[HSE06] LaMgBePN4 (P1): calculated minimum direct band gap = 3.79 eV, D_calc = 4.71 g cm⁻³